compound & symmetry & theory & result \\
\hline
Sc2HfRh4Zn & R-3m, no. 166 & r2SCAN & 3d-projected local density of states at the Fermi level per eV per scandium atom 0.23; 5d-projected local density of states at the Fermi level per eV per hafnium atom 0.28; 4d-projected local density of states at the Fermi level per eV per rhodium atom 0.14; 3d-projected local density of states at the Fermi level per eV per zinc atom 0.005 \\
Rb4Au3Cd & Pmm2 & r2SCAN & 5d-projected local density of states at the Fermi level per eV per gold atom 0.013; 4d-projected local density of states at the Fermi level per eV per cadmium atom 0.002 \\
Mg3Ir & P6_3/mmc, no. 194 & r2SCAN & 5d-projected local density of states at the Fermi level per eV per iridium atom 0.30 \\
Ni2Rh6Pd & C2/m, no. 12 & r2SCAN & 3d-projected local density of states at the Fermi level per eV per nickel atom 1.26; 4d-projected local density of states at the Fermi level per eV per rhodium atom 1.56; 4d-projected local density of states at the Fermi level per eV per palladium atom 0.75 \\